DFT results

Compound	Space group	Case	Theory	Result	experiment
GaAs (gallium arsenide)	-	(110) surface, 8.0 Å film	PBEsol	mean NN distance 2.448 angstrom; slab thickness between the outermost nuclei 6.560 angstrom; shortest interatomic contact 2.435 angstrom	-
SnZnSe2	R3m	-	PBE+D3(BJ)	lowest zone-centre optic mode frequency (negative when imaginary) 36.43 cm-1	-
PtPdSi2	Pmc2_1	-	r2SCAN+SOC	average DOS within approximately ±0.2 eV of the Fermi level 0.234 states/eV per atom	-
ZrWAl6	C2/m	neutral Zr on the Al site (next to 8 Al, 3 W and 1 Zr), under +1% of biaxial strain in the (001) plane ({101} on the underlying tetragonal axes), 24-atom cell	PBE	average DOS within approximately ±0.4 eV of the Fermi level 0.363 states/eV per atom	-
FeB-type hafnium monosilicide	-	-	LDA	average DOS within approximately ±0.2 eV of the Fermi level 0.225 states/eV per atom	-
CsPbBr3 (cesium lead bromide)	I4/mcm	(100) surface, 11.9 Å film	LDA	mean NN distance 2.996 angstrom; slab thickness between the outermost nuclei 10.39 angstrom; shortest interatomic contact 2.769 angstrom	-
GeCrTe3	R-3	-	r2SCAN+D3(BJ)	formation energy -0.32 eV per atom	-
GaSe	P-6m2	sheet, 3 layers	PBE+D3(BJ)	calculated Eg (direct) 1.277 eV	bulk GaSe (ε, P-6m2): smallest direct gap 2.03 eV (single crystal, 300 K, from excitonic lineshape fit to absorption edge, E perpendicular to c, optical absorption)